Computed values

formula, method, remark, result
orthorhombic CuSe2(010) deposited on rhombohedral InF3(01-12), r²SCAN+rVV10, this method failed a lab check: work of separation, work of separation 0.508 J/m²
orthorhombic perovskite-structured LaInO3(100) with a Sn(100) overlayer, r²SCAN+rVV10, this method failed a lab check: a work of adhesion's change between two substrates, work of separation 1.00 J/m²; work of adhesion (at most twice the metal's surface energy) 1.00 J/m²; contact angle 46.7 degrees
Pnnm Pd2B(010) on P4/nmm BaZrN2(001), r²SCAN+rVV10, this method failed a lab check: work of separation, work of separation 1.51 J/m²
tetragonal AlInAs2(100) [zincblende (110)] deposited on half-Heusler NbFeSb(110), r²SCAN+rVV10, -, work of separation 2.44 J/m²; shortest distance across 2.37 Å; interface dipole 0.122 eV